Computed values

ZrPb (Pnma)
functional: WC
near-Fermi-level density of states (DOS, window half-width ≈ 0.2 eV): 0.338 states/eV per atom

diplatinum silicide (I4/mmm)
functional: LDA+SOC
near-Fermi-level density of states (DOS, window half-width ≈ 0.2 eV): 0.256 states/eV per atom
average Fermi velocity: 9.610 10⁵ m/s

NbTaTiN3 (Imm2)
functional: LAK
near-Fermi-level density of states (DOS, window half-width ≈ 0.2 eV): 0.327 states/eV per atom

InTlAsBr (Fmmm), (001) in-plane biaxial strain of +3%
functional: PBE
remark: doubtful
near-Fermi-level density of states (DOS, window half-width ≈ 0.2 eV): 0.144 states/eV per atom